First-principles data

PET-OMat-S (machine-learned potential) run on GaB2As2Sb [Imm2] finished: volume = 18.2 Å³ per atom
r2SCAN run on Ga2AlSb2P [Imm2] finished: volume = 25.8 Å³ per atom